Computed values

Compound & Case & Method & Remark & Bond length O-Si [Å] & Bond length O-Ga (to the adsorbate) [Å] \\
\hline
α-cristobalite SiO$_2$(101) slab with single (Q3) silanols at a coverage of 4.9 nm⁻² & surface O atom (bonded to Si, and to Ga of the adsorbate; 0.3 Å below the adsorbate-free surface's top heavy atom) beside the adsorbed product of the step O-Ga(NMe2)2* + H → O-Ga(NMe2)(NMeCH2)* + H2 (earlier: Ga(NMe2)3 monomer binds at O-H and loses NMe2 as HNMe2), coverage 0.61 per nm² & r2SCAN+rVV10 & the product may have lower forms & 1.59 & 1.80 \\